First-principles data

(0001) hexagonal lanthanum oxide surface, outermost layer O, subsurface La | r²SCAN | specific surface energy: 0.80 J m⁻²
(100) pseudocubic Si3P4 surface (space group P-43m, no. 215), outermost layer half a plane of Si, subsurface 2 P | r²SCAN | specific surface energy: 0.77 J m⁻²
CdSbS2Br (space group C2/m), (100) surface, ending in Sb over S | r²SCAN | specific surface energy: 0.25 J m⁻²
(10-10) intermetallic Y2Ru3Ir surface (space group P6_3/mmc, no. 194), outermost layer Y2Ru, subsurface 2 Ru | r²SCAN | specific surface energy: 2.10 J m⁻²
barium zinc arsenide (Ba2ZnAs2) (space group Ibam, no. 72), (010) surface, outermost layer Ba, subsurface As | r2SCAN+rVV10 | specific surface energy: 0.47 J m⁻²
(100) intermetallic SrPd2Al9 surface (space group I4_1/amd, no. 141), outermost layer half a plane of SrPdAl, subsurface 2 Al | r²SCAN | specific surface energy: 0.95 J m⁻²
Y12Ni6Pb (space group Im-3), (110) surface, ending in half a plane of Pb over YNi | r²SCAN | specific surface energy: 1.14 J m⁻²
(001) intermetallic MnAu surface (space group P4/mmm, no. 123), outermost layer half a plane of Au, subsurface Mn | r²SCAN | specific surface energy: 1.49 J m⁻²
barium strontium palladium phosphide (BaSrPd2P2) (space group P-3m1, no. 164), (10-10) surface, outermost layer P (out of PdP), subsurface Pd (out of PdP) and BaSr | r²SCAN | specific surface energy: 1.12 J m⁻²
(111) divanadium carbide surface (space group Pbcn, no. 60), outermost layer V, subsurface V and V | r²SCAN | specific surface energy: 3.04 J m⁻²
cobalt germanide (Co3Ge2) (space group R-3m, no. 166), (01-12) surface, outermost layer Co, subsurface Ge | r²SCAN | specific surface energy: 1.43 J m⁻²
(010) Sc2TeS2 surface (space group Immm, no. 71), outermost layer Sc2TeS2, subsurface Sc2TeS2 | r2SCAN+rVV10 | specific surface energy: 0.55 J m⁻²
(0001) sodium lutetium sulfide surface (space group R-3m, no. 166), outermost layer half a plane of Na, subsurface S | r²SCAN | specific surface energy: 0.62 J m⁻²
copper iridium oxide (CuIrO4) (space group Cmmm, no. 65), (010) surface, outermost layer O, subsurface CuIrO2 | r²SCAN | specific surface energy: 0.62 J m⁻²
(10-10) intermetallic PrCuPb surface (space group P6_3/mmc, no. 194), outermost layer half a plane of Pr, subsurface CuPb | r²SCAN | specific surface energy: 1.19 J m⁻²
(10-10) CdI2-type palladium ditelluride surface, outermost layer Te, subsurface Pd | r2SCAN+rVV10 | specific surface energy: 0.60 J m⁻²
Ca3AlO (space group Pm-3m), (111) surface, ending in half a plane of O over Ca3Al | r²SCAN | specific surface energy: 1.06 J m⁻²
vanadium dioxide(M1) (space group P2_1/c, no. 14), (11-1) surface, outermost layer O, subsurface V2O2 | r²SCAN | specific surface energy: 0.31 J m⁻²
La21Fe8C12Bi7 (space group Fm-3m), (110) surface, ending in 2 Bi over 2 La and 4 La | r²SCAN | specific surface energy: 1.01 J m⁻²
(001) barium thiosilicate surface (space group Pnma, no. 62), outermost layer Ba, subsurface 2 S, BaS2, Si, Si and BaS | r2SCAN+rVV10 | specific surface energy: 0.39 J m⁻²
Ni2TaGa (space group Fm-3m), (111) surface, ending in half a plane of Ga over Ni | r²SCAN | specific surface energy: 2.10 J m⁻²
zirconium titanium nitride (Zr2Ti2N3) (space group C2/m, no. 12), (31-1) surface, outermost layer Ti, subsurface Zr2N3 | r²SCAN | specific surface energy: 1.63 J m⁻²
(010) TiGeSi surface (space group Fdd2, no. 43), outermost layer TiGeSi, subsurface TiGeSi | r²SCAN | specific surface energy: 1.85 J m⁻²
cadmium thallium antimonide (CdTlSb) (space group Pnma, no. 62), (100) surface, outermost layer Tl, subsurface Cd | r2SCAN+rVV10 | specific surface energy: 0.45 J m⁻²